Nb₅Sb₄ in No. 87 was studied in Ziman's formula (on r²SCAN's electron-phonon coupling, with PBEsol's spin-orbit correction), where its relative increase in electron-phonon resistivity with temperature at 300 K in r²SCAN (spin-orbit correction included, if any) equals 0.363 % per K.

W₃CoB₃ in No. 63 was studied in r²SCAN, intrinsic part, bands filled at 300 K, where its collinear spin Hall conductivity from r2SCAN with spins parallel to the spin current equals 162 ħ/e S/cm and its spin Hall conductivity (r2SCAN) equals -883 ħ/e S/cm.

Within r²SCANh, Zn(N3)2 in C2 is found to have a net magnetic moment μ of 0.0 μB/atom.

Within r2SCAN meta-GGA, the (110) surface plane of MnPt₈ in No. 139 is found to have a γ_surf of 2.0 J m⁻².